Computed values

With PBEsol, we obtain for MoRh2Zn (P4/mmm) an elastic constant C13 of 187.2 GPa, an elastic constant C33 of 303.9 GPa, an elastic constant C44 of 149.1 GPa, a Poisson's ratio (Hill average) of 0.289, a longitudinal speed of sound in a polycrystal of 5.956 km/s and a transverse speed of sound in a polycrystal of 3.243 km/s.
With TM, we obtain for RuRhPtAl3 (Amm2, orthorhombic) (+3% biaxial strain in the (001) plane, other dimensions held) a density of states within about 0.2 eV of the Fermi level of 0.243 states/eV per atom.